Computed values

1. Ca$_2$HgO$_3$ (space group P$\bar{3}$m1, trigonal): DFT (PBEsol) ΔH$_f$ -2.14 eV atom⁻¹
2. TaRu$_2$Ni$_3$Al$_4$ (space group P4mm, tetragonal): r2SCAN+rVV10 (remark: doubtful: it includes the strain energy of another functional's geometry) ΔH$_f$ -0.62 eV atom⁻¹
3. beta1-potassium hexafluorouranate(IV): DFT (r2SCAN) ΔH$_f$ -3.67 eV atom⁻¹
4. Co$_2$Mo$_2$Si$_3$Ge (space group P4mm, tetragonal): PET-OMat-S (machine-learned potential) ΔH$_f$ -0.15 eV atom⁻¹